DFT results

Within LDA, the (001) face of tetragonal UMn4P2 (space group P42/mnm, No. 136) (8.9 Å thick film) (remark: doubtful) is found to have a γ_surf of 3.2 J/m^2.
Within r2SCAN, the (001) surface of ScSbTe (space group Pnma) (14.5 Å film) is found to have a γ_surf of 0.5 J/m^2.
The (11-20) face of rhombohedral CoPdNi2 (space group R3m, No. 160) (3.8 Å thick film) was studied in EAM (force field), where its γ_surf equals 1.9 J/m^2.
Within N12, the (10-10) face of trigonal MgHf2Ni4Al (space group P-3m1, No. 164) (10.7 Å thick film) (remark: doubtful: it includes the strain energy of another functional's geometry) is found to have a γ_surf of 2.4 J/m^2.
The (100) face of tetragonal SrCuGa2Al (space group I-4m2, No. 119) (6.3 Å thick film) was studied in MACE-MPA-0 (machine-learned potential), where its γ_surf equals 0.9 J/m^2.
The (010) face of orthorhombic Mn2Co3Al (space group Cmmm, No. 65) (11.9 Å thick film) was studied in HSE06 (remark: doubtful: it includes the strain energy of another functional's geometry), where its γ_surf equals 1.6 J/m^2.
The (110) face of tetragonal Mg3TaPd4 (space group P4/mmm, No. 123) (4.1 Å thick film) was studied in HSE12s (remark: doubtful: it includes the strain energy of another functional's geometry), where its γ_surf equals 1.4 J/m^2.
Within PET-OMAD-S (machine-learned potential), the (001) face of tetragonal Ag3Te2 (space group P-421m, No. 113) (5.1 Å thick film) is found to have a γ_surf of 0.2 J/m^2.